[HSE] Bi2 Br1 In1 O4 (P4/mmm): calculated band gap Eg = 2.5 eV